First-principles data

r2SCAN predicts that stannite Cu2ZnSnSe4 has a cell length a of 5.690 Å, a lattice constant c of 11.42 Å, a density ρ of 5.631 g cm⁻³, an avg. NN distance r_NN of 2.439 Å, a shortest center-to-vertex distance in the Se coordination polyhedron of 2.409 Å and a longest Se bond length in the first coordination shell of 2.586 Å. Measurements on it find a = 5.688, c = 11.341 Å (stannite, 300 K) and a density of 5.675 g/cm³ (stannite, 300 K, X-ray).
PBEsol gives cubic BaZrO3 (Pm-3m) (-1% biaxial strain in the (110) plane) an average electron effective mass of 0.48 m₀.
TM gives La2Ni2O5 (C2/c) a net spin moment of 0.22 μ_B/atom.
WC gives AgCuHgGeSe4 (Ama2) (+1.2% axial strain in the [100] direction) a calculated E_g of 0.00 eV.
B3PW91 gives Mg2Hg2ZnTe5 (I-4m2) a calculated E_g of 1.66 eV.
PET-OMat-S (machine-learned potential) predicts that Nd2MnReGa2 (P-4m2) has a lowest zone-center optical phonon frequency (negative if imaginary) of 60.45 cm⁻¹.
r2SCAN+rVV10 gives Sc2SeTe2 (R3m) (+1.2% (0001) biaxial strain) an average electron effective mass of 0.61 m₀.
PBEsol gives B2Al2NP3 (P3m1) an average volume per atom of 13.3 Å^3/atom.
r2SCAN predicts that Mn2Ru5RhGa4 (Cm) (+3% (010) biaxial strain) (remark: not the ground state) has a net spin moment of 0.48 μ_B/atom.
SevenNet-l3i5 (machine-learned potential) gives NaAlSiS4 (I-4) a formation enthalpy of -0.99 eV atom⁻¹.
rev-vdW-DF2 gives SnCl3Br (Pmn21) (at 2 GPa) a reciprocal of the direction-averaged inverse hole effective mass of 1.503 m₀.
LDA predicts that CO2 (Pnma) (at 2 GPa) has a reciprocal of the direction-averaged inverse hole effective mass of 3.481 m₀.